compound  space group  system  method  remark  result  expt.
Al2 Cd1 Cu4 Te8 Zn1  Amm2  -  TASK  -  density of states within about 0.4 eV of the Fermi level 0.469 states/eV per atom  -
Pt5 S1 Se8 Te1  P3m1  biaxially strained by +0.75% in the (0001) plane  GFN1-xTB (tight binding)  -  density of states within about 0.4 eV of the Fermi level 0.324 states/eV per atom  -
Ti3V3MoCo  R-3  -  r²SCAN+rVV10  -  density of states within about 0.4 eV of the Fermi level 1.082 states/eV per atom  -
P2 Pt10 Ti1 Zr1  I4/mmm  in the unit cell of TiAlPt<sub>10</sub>P<sub>2</sub>  DFT-PBEsol  -  density of states within about 0.4 eV of the Fermi level 0.477 states/eV per atom  -
Co2 Ge4 Ni2 Ti3 Zr1  Pm  at 3 GPa  DFT-r2SCAN  -  density of states within about 0.4 eV of the Fermi level 0.679 states/eV per atom  -
Cr1 Mo2 O8  P-3m1  -  DFT (LDA)  -  density of states within about 0.4 eV of the Fermi level 0.295 states/eV per atom; spin polarisation near the Fermi level 98.25 %; largest spin moment on one atom 1.486 μB  -
Fe4 Mo3 Nb1 Ti4  P2/m  at 8 GPa  DFT (LDA)  -  density of states within about 0.4 eV of the Fermi level 1.075 states/eV per atom  -
Ir1 Sn1  Cmcm  -  DFT-r2SCAN  -  density of states within about 0.4 eV of the Fermi level 0.402 states/eV per atom; energy relative to the Cmcm structure 0.47 meV/atom  -
Co3 Cu5 Pt4  P3m1  [11-20] axis strained by +1.5%, remaining dimensions unchanged  HISS  -  density of states within about 0.4 eV of the Fermi level 0.298 states/eV per atom; spin polarisation near the Fermi level 3.04 %; largest spin moment on one atom 2.430 μB  -
Pb1 Pu1  Cmmm  -  PBEsol+SOC  -  density of states within about 0.4 eV of the Fermi level 2.335 states/eV per atom; largest spin moment on one atom 5.154 μB; largest orbital moment on one atom, in size 2.327 μB  -
S4 Se2 Sn2 W1  P-1  P-1-ordered  rVV10  -  density of states within about 0.4 eV of the Fermi level 0.285 states/eV per atom; energy relative to the C2/m order -54.78 meV/atom  -
Ga2 Ge1 In2 Se6 Sn1  Amm2  biaxially strained by +0.75% in the (001) plane  HSE12s  -  density of states within about 0.4 eV of the Fermi level 0.326 states/eV per atom  -
Co1 N5 Zr4  I4/m  ferromagnetic (110) sheets with alternating magnetization  HISS  -  density of states within about 0.4 eV of the Fermi level 0.187 states/eV per atom; largest spin moment on one atom 2.042 μB  -
Cu1 O6 Sn2 Zn3  P4mm  -  rev-vdW-DF2  -  density of states within about 0.4 eV of the Fermi level 0.314 states/eV per atom  -
Al6 Co2 Ir1 Rh2 Ru1  Pmm2  -  HSEsol  -  density of states within about 0.4 eV of the Fermi level 0.132 states/eV per atom  -
B4 Co1 Ni7  Cmm2  -  optB86b-vdW  -  density of states within about 0.4 eV of the Fermi level 0.727 states/eV per atom; spin polarisation near the Fermi level -7.60 %; largest spin moment on one atom 0.500 μB  -
Co4 Fe1 Ni12 Pt1  P-1  ε_[100] = -2%, uniaxial  DFT-HSE06  -  density of states within about 0.4 eV of the Fermi level 0.265 states/eV per atom; spin polarisation near the Fermi level -20.64 %; largest spin moment on one atom 3.333 μB  -
Co2 Ge1 Mo1 Si2 Ti3  Imm2  -  DFT-HSE06  -  density of states within about 0.4 eV of the Fermi level 0.352 states/eV per atom  -
Ga1 Mn3 Se8 V1  R3m  biaxially strained by +1% in the (0001) plane  DFT-PBEsol  doubtful  density of states within about 0.4 eV of the Fermi level 0.498 states/eV per atom; spin polarisation near the Fermi level -17.45 %; largest spin moment on one atom 2.407 μB; energy relative to the unstrained cell 1.082 meV/atom; mean in-plane stress, positive in tension 1.018 GPa  -
In3 O2 Y6  I4/mmm  biaxially strained by +0.8% in the (001) plane  DFT-r2SCAN  -  density of states within about 0.4 eV of the Fermi level 0.470 states/eV per atom; energy relative to the unstrained cell 1.097 meV/atom; mean in-plane stress, positive in tension 0.972 GPa  -
Co6 Ga4 Li1 Zn1  I4/mmm  biaxially strained by -0.5% in the (100) plane  DFT-PBEsol  -  density of states within about 0.4 eV of the Fermi level 0.884 states/eV per atom; energy relative to the unstrained cell 0.612 meV/atom; mean in-plane stress, positive in tension -1.838 GPa  -
Al6 Cu1 Pt3 Rh2  Cmmm  -  vdW-DF-C09  -  density of states within about 0.4 eV of the Fermi level 0.308 states/eV per atom  -
Ge1 Hf3 Si1 Ta1  C2  -  optB86b-vdW  -  density of states within about 0.4 eV of the Fermi level 0.417 states/eV per atom  -
bcc iron  -  parallel (FM) spin order  DFT (LDA)  -  density of states within about 0.4 eV of the Fermi level 1.082 states/eV per atom; spin polarisation near the Fermi level 26.89 %; largest spin moment on one atom 1.982 μB  Fe (Im-3m): ordered moment = 2.2 μB (for Fe, polarized neutron diffraction)